Computed values

| Formula | Symmetry | Functional | Remark | Result |
|---|---|---|---|---|
| MnGaCr4S8 | F-43m | r2SCAN meta-GGA | - | rms displacement along one axis at 298 K (Mn) 0.089 Å; rms displacement along one axis at 298 K (Ga) 0.084 Å; rms displacement along one axis at 298 K (Cr) 0.078 Å; rms displacement along one axis at 298 K (S) 0.082 Å |
| V3WSe8 | Cm | r2SCAN+U+rVV10 and PBEsol+U | signs depend on the cell's orientation | piezoelectric stress coefficient (e31) 0.06 C/m²; piezoelectric stress coefficient (e32) 0.08 C/m²; piezoelectric stress coefficient (e33) 0.82 C/m²; piezoelectric stress coefficient (e35) -0.08 C/m² |
| Na$_2$Ge$_2$S$_5$ | Cmcm | r2SCAN meta-GGA | without LO-TO splitting | top optical phonon 457 cm⁻¹ |
| Mg$_2$SeS | I$\bar{4}$2d | r2SCAN meta-GGA | - | highest polar longitudinal frequency 399 cm-1 |